DFT results

rev-vdW-DF2 predicts that Ni(PF3)4 adsorbed on Al/Ni-terminated NiAl(110) precovered with 4.9 C2H5 per nm² (1.64 nm² cell) has a Ni–P bond length in the adsorbate of 2.10 Å and a F–P bond length in the adsorbate of 1.58 Å.